Simulation summary

At the rVV10 level, monoclinic HfVS2Se2 (C2/m, #12) shows an electronic DOS in a window of about ±0.2 eV centered on the Fermi energy of 0.469 states/eV per atom, a spin polarization near EF of 83.35 %, a G_Hill of 23.75 GPa, a VRH-averaged elastic modulus E of 59.45 GPa, a maximum spin magnetic moment on a single atom of 1.143 Bohr magnetons and a Hill-averaged Poisson ratio of 0.251.

At the GGA-PBEsol level, Hf4RhIn (P4/mmm) (+2.4% biaxial strain in the (001) plane, other dimensions held) (remark: without LO-TO splitting) shows a highest-frequency Γ mode without LO–TO splitting of 161 1/cm.

At the HSE06+D3(BJ) level, trigonal Sn3SeS5 (P3m1, #156) shows a volume per atom of 22.2 Å3/atom.

At the AM05 level, VRuO4 (Cmmm) shows a volume per atom of 9.9 Å3/atom.

At the GFN1-xTB (tight binding) level, orthorhombic Sn5Ge4Si (Imm2, #44) shows a G_Hill of 20.18 GPa, a VRH-averaged elastic modulus E of 54.88 GPa, a Hill-averaged Poisson ratio of 0.360, an empirically estimated Vickers hardness of 3.047 GPa, a polycrystalline longitudinal sound velocity of 4.133 km s⁻¹ and a speed of sound (shear waves, polycrystal) of 1.935 km s⁻¹.

At the r²SCAN-L level, trigonal Ga6N2P3As (P3m1, #156) (biaxially strained by +3% in the (0001) plane) shows a volume per atom of 18.5 Å3/atom.

According to HSE06, monoclinic Zn2Si2As3P (C2, #5) (remark: doubtful: it includes the strain energy of another functional's geometry) has an E_mix (ref. ZnSiP2 and ZnSiAs2, both I-42d) of 3.755 meV per atom.

According to r²SCAN, BaSnHgO2Cl2 (Cm) has a lowest zone-centre optic mode frequency (negative when imaginary) of 46.31 1/cm, an average high-frequency dielectric constant of 4.114 and a static refractive index n(0) averaged over directions of 2.028.

According to OFR2, tetragonal In2Ag2SnSb (P4mm, #99) has an electronic DOS in a window of about ±0.2 eV centered on the Fermi energy of 0.355 states/eV per atom.

According to GGA-PBEsol, cubic Mn2OsSi (F-43m, #216) (remark: not the ground state) has a net magnetic moment μ of 0.51 μB/atom.

According to GGA-PBEsol, rhombohedral CdMg2Zn2Se5 (R3m, #160) has a directional harmonic mean hole mass ⟨1/mh*⟩⁻¹ of 0.381 m0.

According to optPBE-vdW, hexagonal TiZnGa (P-6m2, #187) has a volume per atom of 15.6 Å3/atom.